Simulation summary

crystal; system; method; remark; energy change on moving the solute from an interstitial site in bulk W to the most stable segregation site [eV]
O impurity at the bcc-W Σ13(510)[001] STGB; one solute atom per 0.77 nm²; r2SCAN meta-GGA; this method missed its lab check; -3.44